Calculated properties

the gas-phase abstraction In(CH3)3 + CF3 → In(CH2)(CH3)2 + CHF3
functional: ωB97M-V//ωB97X-D3(BJ)
Eckart tunneling coefficient of the highest-lying transition state at 100 °C: 6.1
Eckart tunneling coefficient of the highest-lying transition state at 200 °C: 3.1
Eckart tunneling coefficient of the highest-lying transition state at 300 °C: 2.2
Eckart tunneling coefficient of the highest-lying transition state at 400 °C: 1.8

SiH3CH3 adsorbed on Si-terminated NiSi2(111) precovered with 7.8 CO per nm², 1.15 nm² cell
functional: rev-vdW-DF2
remark: an adsorbed state may be short-lived; the layer has a lower arrangement that the search missed; the layer is metastable
d(C–H) in the adsorbate: 1.10 Å
d(C–Si) in the adsorbate: 1.88 Å
max. Si-H bond length (adsorbate): 1.50 Å

alpha-quartz germanium oxide, Ru incorporated on the Ge sublattice
functional: DD-RSH-CAM
remark: less sure for a partly filled d or f shell; the host's gap may be too wide
transition level ε(3-/1-) measured down from the CBM: 0.55 eV

hydroxylated monoclinic HfO2(001), with 7.6 bridging OH per nm², C atom (bonded to 2 O and C) of intact adsorbed acetic acid, coverage 0.95 per nm²
functional: r2SCAN ΔSCF on r2SCAN+rVV10 geometries
remark: not checked against measurements; at best metastable, as a reacted form is lower
initial-state contribution to the C 1s core-level shift relative to C bonded to 2 O and C in gas-phase AcOH: 1.14 eV

tetragonal strontium titanium oxide, H-Al pair (Hᵢ–Al_Ti), charge +1, spin 1/2, about C1 symmetry, nucleus: Al with 6 O at 1.85 to 2.06 Å and 1 H at 2.06 Å, part of the defect, 1.89 Å from the atom with the most spin
functional: PBEsol on HSE06 geometries
remark: some of the distortion may be the host's own
aluminum-27 nuclear quadrupole coupling eQV_zz/h: 4.72 MHz
local spin population from Voronoi analysis: -0.007 electrons

elementary step Rh(CH₂CHCH₂)(CO)₂* → Rh(CH₂CHCH₂)(CO)* + CO* on Rh(211) at an O precoverage of 7.5 nm⁻², slab cell with a surface area of 1.07 nm²
functional: optB88-vdW//rev-vdW-DF2
remark: the same calculation in rev-vdW-DF2 missed its lab check on clean surfaces' barriers; the layer rearranges into a higher form than its reference, and a lower one may exist
activation barrier relative to the adsorbed reactant: 0.30 eV
TS energy vs. gas-phase reactant: -1.99 eV

Zn₂SnO₄ (P₄₁₂₂) with F/(F+O) = 1.56% (7.7×10²⁰ cm⁻³), periodic array of neutral dopants, site beside 3 Zn and 1 Sn, at the undoped r2SCAN lattice, site symmetry 1
functional: r2SCAN
remark: not checked against measurements; another form is close in energy, and other methods may prefer it
lattice strain parallel to c on releasing the cell constraint: 0.239 %
lattice strain perpendicular to the c axis upon cell relaxation: 0.172 %
relative change in lattice parameter per unit dopant concentration: 2.52 Å3
computed ΔEg from dopant-induced strain only: -0.026 eV

the reaction Si2Cl6* → SiCl2SiCl3* + Cl* on Si-terminated CoSi2(111) precovered with 8.1 Cl per nm², 1.12 nm² cell
functional: harmonic transition-state theory on RPBE//rev-vdW-DF2
remark: the saddle has no imaginary mode on a rigid slab; the surface itself rearranges; the layer rearranges into a higher form than its reference, and a lower one may exist; the saddle is mainly another motion than the bond's breaking; may be too fast, as any rise to the separated fragments isn't counted
log10 of the reactive uptake coefficient at 300 °C, excluding site blocking by the layer: -55.2

gallium dangling bond back-bonded to three N atoms with an Cl atom added, near the interface of SiO₂ on the polar faces of GaN, 0.6 Å deep in GaN, interface 1, Ga-face (0001) GaN/SiO₂
functional: HISS
remark: one site in one model; a lower structure may be missing; the passivant doesn't stay bonded at the defect; the defect moves or rebonds away from this site; the same calculation in HSE06 missed its lab check
trap energy ET − EV for the 0/-1 transition, with respect to the GaN valence band: 4.05 eV

breakdown of CHC(O)CO already adsorbed on iridium (100) into CHCO* and CO*
functional: optB88-vdW//rev-vdW-DF2
remark: the same calculation in rev-vdW-DF2 missed its lab check
activation barrier relative to the adsorbed reactant: 0.09 eV

tetragonal Ru₂Al₃ in I4/mmm, tetragonal, Cᵢ diffusion, along the [001] axis of maximum diffusivity
functional: r2SCAN + harmonic transition-state theory
remark: not checked against measurements
log₁₀[D(100 °C)/(m² s⁻¹)]: -31.6
log₁₀[D(400 °C)/(m² s⁻¹)]: -20.0
log₁₀[D(800 °C)/(m² s⁻¹)]: -14.6
apparent activation energy of the diffusion coefficient at 400 °C: 1.94 eV
log10 D0 (D0 in m²/s, T = 400 °C): -5.5

gaseous BMe(OMe)2, name: dimethoxy(methyl)borane
functional: G0W0@ωB97X-D3(BJ)//ωB97X-D3(BJ)
remark: not checked against measurements
binding energy of the occupied level numbered 13 from the HOMO, degenerate sets counted once: 22.2 eV
binding energy of the occupied level numbered 14 from the HOMO, degenerate sets counted once: 22.9 eV
binding energy of the occupied level numbered 15 from the HOMO, degenerate sets counted once: 23.0 eV
binding energy of the occupied level numbered 16 from the HOMO, degenerate sets counted once: 31.2 eV
binding energy of the occupied level numbered 17 from the HOMO, degenerate sets counted once: 32.1 eV

hexagonal VSi₂ (vanadium disilicide) in P6₂22, hexagonal, off-center B on the V site
functional: PBEsol
remark: not checked against measurements; only metastable, as the same atoms are lower as a pair
relative formation energy of B (most stable site = 0) under extreme Si-rich conditions, at which a native defect forms at no energy cost: 0.62 eV

amorphous gallium-zinc oxide (2:1 Ga:Zn), Ga atom (bonded to 4 O at 1.81 to 1.86 Å) (the higher in coupling of 2 such), non-defective cell, melt-quench realization 5
functional: LAK on r2SCAN geometries
remark: such values missed their lab check; a learned potential made the glass
C_Q (e²qQ/h) of ⁷¹Ga: 10.8 MHz

TiC in Fm-3m, Ge migration by the interstitial mechanism
functional: r2SCAN
Q_Bader(Ge), lowest-energy state: -0.51 e
magnetic moment of the germanium atom in the minimum-energy configuration: 0 Bohr magnetons
ground-state relaxation volume: 19.6 Å3
shortest Ge–C interatomic distance in the most stable configuration: 1.99 Å
shortest Ge–Ti interatomic distance in the most stable configuration: 2.35 Å

H interstitial in an amorphous In-Sn mixed oxide (In:Sn = 5:1 by moles of metal), q = -1, H–In = 1.78 and 2.24 Å, nearest O at 2.53 Å from H
functional: r2SCAN
remark: a learned potential made the glass; this method's wavenumbers just missed their lab check
highest harmonic vibrational frequency of H: 1622 cm⁻¹
Bader atomic charge of H: -0.42 e